First-principles data

Formula; Symmetry; Case; Theory; Remark; Surface formation energy [J m-2]; expt.
tetragonal Cu2 Pb1 S4 Zn1; #82; (100) facet, 8.3 Å thick film; PET-OMAD-S (machine-learned potential); -; 0.4; -
CuPt-ordered In2PAs; #160; (11-20) facet, 4.2 Å thick film; PET-OMat-S (machine-learned potential); -; 0.4; -
hexagonal WSi2; -; (0001) facet, 11.0 Å thick film; WC; doubtful: it includes the strain energy of another functional's geometry; 2.1; -
hexagonal C1 Ca1 F1 K1 O3; #187; (11-20) facet, 10.3 Å thick film; r2SCAN meta-GGA; -; 0.5; -
ZrTi2N3; Immm; (001) surface, 9.3 Å film; DFT (PBE); -; 2.7; -
PdRu3; Pm-3m; (111) surface, 8.7 Å film; MACE-MPA-0 (machine-learned potential); -; 1.9; -
tiemannite (HgSe); -; (110) facet, 10.9 Å thick film; DFT (PBEsol); -; 0.2; -
tetragonal Co1 Fe1 Pd1; #107; (100) facet, 4.3 Å thick film; DFT (PBE); -; 1.8; -
baddeleyite (ZrO2); -; (001) facet, 10.4 Å thick film; DFT (PBE); doubtful: it includes the strain energy of another functional's geometry; 1.2; ZrO2 (monoclinic, P21/c): mean surface energy = 3.4 J/m² (surface enthalpy, anhydrous surface, averaged over facets, calorimetry on nanoparticles)
orthorhombic Ni1 Pt1 Zn2; #47; (110) facet, 8.6 Å thick film; PET-OMat-S (machine-learned potential); -; 1.3; -
trigonal Al1 As1 Ga1 N1; #156; (11-20) facet, 3.5 Å thick film; DFT (PBEsol); -; 0.2; -
trigonal Al1 Ga1 N1 P1; #156; (11-20) facet, 5.3 Å thick film; DFT-LDA; doubtful: it includes the strain energy of another functional's geometry; 0.9; -
LiAuAsCl; Pmmn; (010) surface, 9.5 Å film; DFT (PBEsol); -; 0.5; -
B2 CoAl; -; (110) facet, 8.0 Å thick film; revPBE; doubtful: it includes the strain energy of another functional's geometry; 2.0; -
trigonal Cu2 Ga1 In1 O4; #164; (10-10) facet, 10.9 Å thick film; DFT (PBEsol); -; 0.6; -
cubic Re1 S1 Te1; #216; (001) facet, 5.0 Å thick film; PET-OMAD-S+D3(BJ) (machine-learned potential); -; 1.0; -
B2 HfCo; #221; (110) facet, 4.4 Å thick film; DFT (PBEsol); -; 1.8; -
orthorhombic NiGe; Pnma; (100) surface, 8.1 Å film; DFT (PBE); -; 1.7; -
monoclinic As1 Ga2 P1; #12; (100) facet, 13.1 Å thick film; DFT (PBE); -; 0.9; -
MoNi4; I4/m; (001) surface, 5.3 Å film; DFT (PBEsol); -; 3.0; -
Ta2VSi6; C222; (001) surface, 19.6 Å film; DFT (PBE); -; 2.3; -
rhombohedral Cd1 Pb1 Te2; #166; (10-10) facet, 5.2 Å thick film; DFT (PBEsol); doubtful: it includes the strain energy of another functional's geometry; 0.3; -
WGeSi; I4mm; (100) surface, 9.8 Å film; optB88-vdW; doubtful: it includes the strain energy of another functional's geometry; 2.2; -
trigonal Cd2 Mg1 Te3; #156; (11-20) facet, 9.3 Å thick film; r²SCAN+D4; doubtful: it includes the strain energy of another functional's geometry; 0.4; -